DFT results

[r2SCAN meta-GGA] Pb3SnTe4 (C2/m, no. 12), (001) plane strained biaxially by -0.5%: distance from tellurium to the furthest atom in its first coordination sphere = 3.276 angstrom, relative change in the (001) interplanar spacing = 0.327 %
[HSE06+D3] ZrTeSe4 (C2/m, no. 12), (100) plane strained biaxially by -1.5%: distance from tellurium to the furthest atom in its first coordination sphere = 2.754 angstrom, relative change in the (100) interplanar spacing = 0.867 %
[r2SCAN meta-GGA] monoclinic NbTe2 (C2/m, no. 12), (010) plane strained biaxially by +3%: distance from tellurium to the furthest atom in its first coordination sphere = 2.992 angstrom, relative change in the (010) interplanar spacing = -1.177 %
[HSE06 hybrid DFT] Sc2Se2Te (Immm, no. 71), (001) plane strained biaxially by +1%: distance from tellurium to the furthest atom in its first coordination sphere = 2.911 angstrom, relative change in the (001) interplanar spacing = -0.754 %